Simulation summary

Li3AuCl4 (lithium gold chloride) [P-1] by DFT-r2SCAN -> volumetric mass density 3.81 g/cm3, formation energy with respect to competing phases 40 meV/atom, crystal binding energy relative to isolated atoms 3.26 eV/atom
K4Li3As7Te7O42 [P312] by r²SCAN+rVV10 -> volumetric mass density 4.64 g/cm3, formation energy with respect to competing phases 2 meV/atom, crystal binding energy relative to isolated atoms 4.10 eV/atom
Ti2OF4 [Immm] by DFT-r2SCAN -> volumetric mass density 3.77 g/cm3, crystal binding energy relative to isolated atoms 5.74 eV/atom, DOS(E_F) 0.261 per eV per atom
Rb2NbClF6 [Fmm2] by r²SCAN+rVV10 -> volumetric mass density 3.05 g/cm3, formation energy with respect to competing phases 31 meV/atom, crystal binding energy relative to isolated atoms 4.67 eV/atom
KNaSO4 [P3m1] by DFT-r2SCAN -> volumetric mass density 2.72 g/cm3, formation energy with respect to competing phases 14 meV/atom, crystal binding energy relative to isolated atoms 4.32 eV/atom
KMgGeS3 [Cm] by DFT-r2SCAN -> volumetric mass density 2.70 g/cm3, formation energy with respect to competing phases 30 meV/atom, crystal binding energy relative to isolated atoms 3.68 eV/atom
NiPdO(PO4) [C2/c] by r²SCAN+U -> volumetric mass density 5.08 g/cm3
LuUSe4 (lutetium uranium selenide) [Imm2] by DFT-r2SCAN -> volumetric mass density 8.29 g/cm3, formation energy with respect to competing phases 49 meV/atom, crystal binding energy relative to isolated atoms 4.94 eV/atom, DOS(E_F) 0.36 per eV per atom